First-principles data

Compound; Space group; Theory; Result
BSe; R3̄m, No. 166; r2SCAN+D3(BJ); average volume per atom 16.2 Å^3/atom
Cu₈In₂NiPd; Immm, No. 71; SG4; near-Fermi-level density of states (DOS, window half-width ≈ 0.4 eV) 0.399 states/eV per atom